First-principles data

At the PBE level, CoFe (space group P-6m2) (ε_biax = -1.5% in the (0001) plane) shows a density of states within about 0.2 eV of the Fermi level of 1.465 states/eV per atom, a mean Fermi velocity of 2.414 10⁵ m/s, a spin polarisation near the Fermi level of -58.06 %, a largest spin moment on one atom of 2.349 μB, an energy relative to the unstrained cell of 6.016 meV/atom and a mean in-plane stress, positive in tension of -5.262 GPa. Measurements on unstrained CoFe (Pm-3m) find an ordered moment of 2.9 μB (for Fe, ordered alloy, neutron diffraction and magnetometer).